First-principles data

1. Nb3NaO8 [Ibam]: r2SCAN meta-GGA minimum Nb–O interatomic distance 1.83 Å, minimum Na–O interatomic distance 2.46 Å